| Formula | Space group | System | Theory | Remark | Result |
|---|---|---|---|---|---|
| Mo(110) substrate with a pseudomorphic Pd coating | - | 2-ML overlayer | r2SCAN+rVV10 | - | work function 5.29 eV; shortest distance from the first layer to substrate Mo 2.67 Å; Bader charge per atom of the first layer -0.26 e; magnitude of the top layer's Hirshfeld spin moment per atom 0.00 μB; top layer's d-band centre relative to the Fermi level -1.66 eV |
| reaction SiClCH3(a) → SiCH3(a) + Cl(a) on RhSi(011) in the MnP structure with Si termination (axes b < a < c) | - | - | harmonic transition-state theory on optB88-vdW//rev-vdW-DF2 | the same calculation in rev-vdW-DF2 missed its lab check on barriers | log10 of the forward rate constant in s⁻¹ (200 °C) 10.2; log10 of the forward rate constant in s⁻¹ (300 °C) 10.7; log10 of the forward rate constant in s⁻¹ (400 °C) 11.0; log10 of the backward rate constant in s⁻¹ (300 °C, per site at unit coverages) 10.0 |
| β-Ga2O3:W (C2/m, [W] = 6.3×10²⁰ cm⁻³, on 1.67% of Ga sites) | - | periodic neutral impurity centers of C1h symmetry, 6 O in the first coordination shell, pristine r2SCAN lattice vectors, non-SOC calculation | r2SCAN meta-GGA | not checked against measurements; dopant states pin the Fermi level, so the carrier count is an estimate | shift of the valence band edge on doping (aligned at the host's cores) -0.020 eV; spectral weight kept by the valence band edge 99 %; share of the valence band edge on W 0.0 %; spin splitting of the valence band edge (minority minus majority) 0.006 eV; shift of the conduction band edge on doping (aligned at the host's cores) 0.043 eV; spectral weight kept by the conduction band edge 86 % |
| rhombohedral zinc indium gallium oxide (ZnInGaO4) | R3m | F at an interstitial site (F(i)), ordered approximant, net defect charge -1 e, 1×10²⁶ defects/m³, e-ph scattering omitted | HSE06 (partly with r2SCAN force constants) + T-matrix and Boltzmann transport | the same calculation in r2SCAN missed its lab check on dopants that give free carriers; the defect's scattering is probably a little low; the real, disordered material conducts heat much less well | lattice thermal conductivity at 300 K (perpendicular to c) 23.1 W/(m K); lattice thermal conductivity at 300 K (along c) 17.4 W/(m K) |
| monoclinic (P21/c) Hf0.5Zr0.5O2 with S on 6.25% of the anion sites | - | σ = 0, single SQS configuration, Hf16Zr16O60S4 | r2SCAN+rVV10 | not checked against measurements | shortest edge of the pseudocubic cell 5.164 Å; middle edge of the pseudocubic cell 5.213 Å; longest edge of the pseudocubic cell 5.297 Å |
| amorphous phase of In-Ga-Zn-O with 4:2:3 cation stoichiometry | - | O atom (bonded to 2 Ga and 1 Zn; 3.67 Å from the defect) at interstitial H (charge +1; as a hydroxyl; nearest metals Zn at 2.4 Å, Zn at 2.5 Å, Ga at 2.6 Å, In at 2.7 Å and In at 2.8 Å) | r2SCAN meta-GGA | not checked against measurements; a learned potential made the glass; without the cell's charged background, about 0.2 eV higher per unit of positive charge; with the core hole its sign may differ | initial-state O 1s binding-energy shift (relative to its element's mean in the defect-free film) -0.11 eV; initial-state O 1s binding-energy shift (relative to the same atom without the defect) 0.04 eV |
| dissociation of adsorbed H2 into 2 adsorbed H atoms on Ru(0001) | - | - | RPBE//rev-vdW-DF2 | it probably has a faster way to split | activation barrier from the adsorbed reactant 0.04 eV; energy of the transition state relative to the gas-phase reactant -0.25 eV |
| the gas-phase dissociative ionization e⁻ + Ni(CO)3(PH3) → Ni(CO)2(PH3)⁺ + CO + 2 e⁻ | - | - | B2GP-PLYP-D3(BJ)//ωB97X-D3(BJ) | not checked against measurements; the double hybrid and the other functionals disagree | thermochemical threshold energy at 0 K 10.51 eV |
| reaction Al(C2H5)(EtCp)* → Al(C2H5)* + (EtCp)* on Al-terminated RuAl(100) | - | - | r2SCAN+rVV10//rev-vdW-DF2 | the same calculation in rev-vdW-DF2 missed its lab check | activation barrier from the adsorbed reactant 0.72 eV |
| hydroxylated (101) surface of α-cristobalite SiO2 with 4.9 single silanol groups nm⁻² | - | etch step (*O)Si(OH)3 + H2O(g) + H2O(g) → *OH + H2O(g) + Si(OH)4(g) (H2O breaking the last Si-O back bond, with a second H2O as the proton's relay; once the site has reacted with 2 H2O), A = 1.63 nm² per surface cell | ωB97M-V//r2SCAN+rVV10 with a CCSD(T) cluster correction | not checked against measurements | co-adsorption energy of both molecules before reaction (negative if bound) -1.35 eV; reaction energy (from the separated reactants to the separated products) 0.72 eV; reaction energy (from the separated reactants to the adsorbed products, before desorption) -1.05 eV; desorption energy of both gaseous products 1.76 eV |
| gas-phase reaction YCp2(OMe) → YCp2 + OMe | - | - | CCSD(T)//PBE0-D3(BJ) | not checked against measurements; the program warned about an electronic state | bond dissociation enthalpy at 298 K 484.1 kJ/mol |
| rock-salt MgO | - | H-H pair (H(i)–H(i)), charge -1, spin 1/2, about D2h symmetry | HSE06 hybrid DFT | this charge is never the stable one | net spin on all the H atoms 0.66 electrons; net spin on all the Mg atoms 0.07 electrons; net spin on all the O atoms 0.26 electrons |
| orthorhombic Nb-Pd compound NbPd2 | Immm | structure optimized with r2SCAN, axes chosen so that c > b > a | HSE06 + Boltzmann transport with a constant relaxation time | the same calculation in r2SCAN missed its lab check on Hall coefficients for a constant mean free path; the mean Hall coefficient's sign depends on the scattering that is assumed; so anisotropic that a polycrystal's value can lie far from the mean | ordinary weak-field Hall coefficient at 295 K (negative if electron-like) (field along a) -0.244 ×10⁻¹⁰ m³/C; ordinary weak-field Hall coefficient at 295 K (negative if electron-like) (field along b) -1.38 ×10⁻¹⁰ m³/C; ordinary weak-field Hall coefficient at 295 K (negative if electron-like) (field along c) 0.489 ×10⁻¹⁰ m³/C; ordinary weak-field Hall coefficient at 295 K (negative if electron-like) (averaged over directions) -0.377 ×10⁻¹⁰ m³/C |
| dissociation of aqueous [NbO(H2PO4)(OH)2(H2O)2] into [NbO(HPO4)(OH)2(H2O)]⁻, H⁺ and H2O | - | ligand, in any protonation state: phosphate | r2SCAN-D4/SMD//B3LYP-D4 with no outer waters and a literature proton hydration energy | the same calculation in ωB97M-V/SMD missed its lab check; the method's mean absolute error on like measurements is 4.0 log units | pKa at 25 °C 0.0 |
| cubic cobalt silicide (CoSi) | P213 | unsupported (111) film with a thickness of 0.76 nm, made, 12-atomic-layer slab, asymmetrically terminated, top ending in Co and truncated 0.71 Å above the next Si layer | RPBE on rescaled r2SCAN geometries | this method missed its lab check on elements' work functions | work function (mean of the top and bottom faces) 4.72 eV |
| CH2CHCHCCH2 adsorbed on Mo(111) | - | - | r2SCAN+rVV10//rev-vdW-DF2 | the same calculation in rev-vdW-DF2 missed its lab check | adsorption energy (negative if bound) -4.09 eV; formation energy (against CH4(g) and H2(g)) 3.92 eV |